DFT results

When the reaction O-H* + Ru(dmbd)(CO)3 → O-Ru(CO)3(dmbd·H)* (Ru(dmbd)(CO)3 = tricarbonyl(2,3-dimethylbutadiene)ruthenium) at a full inhibitor layer of (dimethylamino)trimethylsilane (bound by SiMe3(NMe2) + H* → SiC3H9* + C2H7N; 0.7 per nm²) on methylated amorphous SiO2 (a model of SiOCH), with 2.8 Si-CH3 and 1.4 OH per nm² (1.45 nm² cell) is calculated with r²SCAN+rVV10 (remark: an unconfirmed saddle; one patch of a glass that a learned potential made; the slab may have a lower form), the Bader charge of the reacting O atom at the transition state is -1.49 e, the Bader charge of the reacting H atom at the transition state is 0.33 e, the Bader charge of the reacting Ru atom at the transition state is 0.97 e and the Bader charge of the reacting C atom at the transition state is -0.25 e.
We ran r²SCAN+rVV10 on the reaction O-[C3H9Si]* + Hf(NMe2)4 → O-Hf(NMe2)3* + [C3H9Si]NMe2 (Hf(NMe2)4 = tetrakis(dimethylamido)hafnium) at a full inhibitor layer of (dimethylamino)trimethylsilane (bound by SiMe3(NMe2) + H* → SiC3H9* + C2H7N; 3.4 per nm²), less one molecule per cell, on amorphous TiO2 film surface with an areal OH density of 4.1/nm² (in-plane cell area 1.46 nm²) (remark: an unconfirmed saddle; one patch of a glass that a learned potential made) and found that its Bader charge of the reacting O atom at the transition state is -1.44 e, its Bader charge of the reacting Si atom at the transition state is 2.94 e, its Bader charge of the reacting Hf atom at the transition state is 2.44 e and its Bader charge of the reacting N atom at the transition state is -1.25 e.
We ran r²SCAN+rVV10 on the reaction C3H9Si* + H2 → C3H10Si + H* at a full inhibitor layer of (diethylamino)trimethylsilane (bound by SiMe3(NEt2) + H* → SiC3H9* + C4H11N; 2.7 per nm²) on amorphous Al2O3 with 7.2 OH per nm² (1.11 nm² cell) (remark: one patch of a glass that a learned potential made; the slab has a lower form) and found that its Bader charge of the reacting O atom at the transition state is -1.56 e and its Bader charge of the reacting Si atom at the transition state is 2.99 e.
When the reaction HfCl4 → HfCl3* + Cl* at a full inhibitor layer of hexanethiol (bound by HexSH + OH* → C6H13S* + H2O; 4.2 per nm²), less one molecule per cell, on amorphous HfO2 film surface with an areal OH density of 6.7/nm² (in-plane cell area 1.19 nm²) is calculated with r²SCAN+rVV10 (remark: an unconfirmed saddle; one patch of a glass that a learned potential made), the Bader charge of the reacting O atom at the transition state is -1.40 e and the Bader charge of the reacting Cl atom at the transition state is -0.73 e.
We ran r²SCAN+rVV10 on the reaction [C5H6O2]H* + Ru(dmpd)2 → [C5H6O2]Ru(dmpd)* + Hdmpd (Ru(dmpd)2 = bis(2,4-dimethylpentadienyl)ruthenium) at a full inhibitor layer of acetylacetone (enol) (bound by Hacac → C5H7O2* + ½ H2; 2.5 per nm²) on bare Ru(0001) (1.57 nm² cell) and found that its Bader charge of the reacting O atom at the transition state is -1.15 e, its Bader charge of the reacting H atom at the transition state is 0.48 e, its Bader charge of the reacting Ru atom at the transition state is 0.85 e and its Bader charge of the reacting C atom at the transition state is -0.16 e.
We ran r²SCAN+rVV10 on the reaction O-H* + GaEt3 → O-GaEt2* + C2H6 (first ligand exchange) on hydroxylated (111) surface of bixbyite-type In2O3, bearing 3.4 bridging OH groups per square nanometre (in-plane supercell area 1.78 nm²) and found that its Bader charge of the reacting O atom at the transition state is -1.26 e, its Bader charge of the reacting H atom at the transition state is 0.42 e, its Bader charge of the reacting Ga atom at the transition state is 1.43 e and its Bader charge of the reacting C atom at the transition state is -0.38 e.
When the reaction [C5H7O2]* + Ru(tmm)(CO)3 → [C5H7O2]Ru(tmm)(CO)2* + CO (Ru(tmm)(CO)3 = tricarbonyl(trimethylenemethane)ruthenium) at a full inhibitor layer of acetylacetone (enol) (bound by Hacac → C5H7O2* + ½ H2; 2.7 per nm²) on clean W(110) surface (in-plane cell area 1.48 nm²) is calculated with r²SCAN+rVV10, the Bader charge of the reacting O atom at the transition state is -1.21 e, the Bader charge of the reacting Ru atom at the transition state is 0.82 e and the Bader charge of the reacting C atom at the transition state is -0.03 e.
When the reaction O-H* + O-Zr(NMe2)3* → (O)2Zr(NMe2)2* + HNMe2 (later ligand exchange; following O-H* + Zr(NMe2)4 → O-Zr(NMe2)3* + HNMe2; the grafted Zr is bonded to two O of the surface) on hydroxylated monoclinic ZrO2(-111), with 4.5 bridging OH per nm² (1.33 nm² cell) is calculated with r²SCAN+rVV10, the Bader charge of the reacting O atom at the transition state is -1.30 e, the Bader charge of the reacting H atom at the transition state is 0.56 e and the Bader charge of the reacting N atom at the transition state is -1.24 e.
When the reaction [C2H4O]H* + MoCl5 → [C2H4O]MoCl4* + HCl at a full inhibitor layer of ethanol (bound by EtOH → C2H5O* + ½ H2; 4.2 per nm²) on clean Pt(111) surface (in-plane cell area 1.67 nm²) is calculated with r²SCAN+rVV10 (remark: the reference layer relaxed to a lower form), the Bader charge of the reacting O atom at the transition state is -1.11 e, the Bader charge of the reacting H atom at the transition state is 0.48 e, the Bader charge of the reacting Mo atom at the transition state is 1.96 e and the Bader charge of the reacting Cl atom at the transition state is -0.47 e.